Within DFT (r2SCAN), Pd$_{9}$ZnSb$_{2}$ (001) (P4/mmm) is found to have a γ$_{surf}$ of 1.36 J/m^2. RhBi7Ag8K8Cl40 (P-1, no. 2) was studied in HSEsol, where its E$_{f}$ equals -1.20 eV atom⁻¹. Within HSEsol, La3MgAlS7 (P63) is found to have an E$_{f}$ of -2.11 eV atom⁻¹. HfSnF$_{6}$ (Fm-3m) was studied in r2SCAN0, where its computed VBM–CBM gap equals 6.76 eV. Within DFT (PBEsol), the (100) surface of KPbVO4 (Pnma) is found to have a VBM depth below vacuum of 5.54 eV. Cd$_{2}$ZnTe$_{2}$Se (Imm2) was studied in r2SCAN+rVV10, where its G equals 17 GPa and its E-modulus equals 46 GPa. Within r2SCAN+rVV10, LaTh$_{4}$N$_{5}$ (100) (I4/m) is found to have a γ$_{surf}$ of 1.57 J/m^2. ZrSnO$_{4}$ (Cmmm) was studied in DFT (r2SCAN), where its computed VBM–CBM gap equals 2.84 eV. Lu$_{8}$Y$_{7}$VO$_{24}$ (110) (P-3m1) was studied in DFT (r2SCAN) (remark: may be polar), where its γ$_{surf}$ equals 1.06 J/m^2. Within r2SCAN+rVV10, CrTi$_{3}$Te$_{8}$ (C2/m) is found to have an E$_{f}$ of -0.71 eV atom⁻¹. Within r2SCAN+rVV10, BiCoSb$_{14}$Te$_{24}$ (Cm) is found to have an incompressibility of 32 GPa. Y2NiZn (P21/m) was studied in DFT (r2SCAN), where its D$_{calc}$ equals 5.81 g/cm3, its decomposition energy ΔE$_{d}$ (compound minus competing phases) equals 28 meV per atom, its cohesive energy equals 3.94 eV atom⁻¹ and its total density of states (TDOS) at E$_{F}$ equals 0.84 per eV per atom.